Computed values

Q: What does r²SCAN, without spin-orbit coupling, over all directions give for BaCdS2 [Pnma]?
A: The mean electron effective mass is 0.34 electron masses.

Task: estimate the HSE06 with spin-orbit coupling where it matters result for Cd3SbCl3 [Pm] (carriers: both).
Answer: mean electron effective mass 0.27 electron masses

Task: estimate the r²SCAN, without spin-orbit coupling, over all directions result for SiPN3 [P2_1].
Answer: mean electron effective mass 0.66 electron masses

Q: What does HSE06 with spin-orbit coupling where it matters, over all directions give for Ag2BeSnS4 [I-42m]?
A: The mean electron effective mass is 0.25 electron masses.

Task: estimate the DFT (r2SCAN) result for CsNbOBr4 [C2].
Answer: mean electron effective mass 4.47 electron masses

Task: estimate the HSE06 with spin-orbit coupling where it matters, over all directions result for Sn5W8O22 [P63/m].
Answer: mean electron effective mass 4.68 electron masses

Q: What does HSE06 with spin-orbit coupling where it matters, over all directions give for PtSiSb [Pbca]?
A: The mean electron effective mass is 0.61 electron masses.

Q: What does HSE06 with spin-orbit coupling where it matters, over all directions give for SrGe2 [Pnma]?
A: The mean electron effective mass is 0.40 electron masses.

Task: estimate the HSE06 with spin-orbit coupling where it matters, over all directions result for chalcopyrite ZnSnP2 [I-42d] (carriers: electrons).
Answer: mean electron effective mass 0.12 electron masses

Q: What does r²SCAN, without spin-orbit coupling, over all directions give for In2SnTe [I-42d]?
A: The mean electron effective mass is 0.03 electron masses.

Task: estimate the r²SCAN+rVV10, without spin-orbit coupling, over all directions result for Au2(SeO3)2(SeO4) [Cmc2_1].
Answer: mean electron effective mass 0.54 electron masses

Q: What does DFT (r2SCAN) give for MgHg2CdSe4 [I-42m]?
A: The mean electron effective mass is 0.09 electron masses.

Task: estimate the HSE06 with spin-orbit coupling where it matters result for Ga3PSe3 [R3m].
Answer: mean electron effective mass 0.24 electron masses

Task: estimate the DFT (r2SCAN) result for MgZn3S4 [P-43m].
Answer: mean electron effective mass 0.22 electron masses

Q: What does DFT (r2SCAN) give for monoclinic AlNbO4 [C2/m]?
A: The mean electron effective mass is 1.53 electron masses.

Q: What does HSE06 with spin-orbit coupling where it matters, over all directions give for TlIBr [I4/mmm] (carriers: electrons)?
A: The mean electron effective mass is 0.67 electron masses.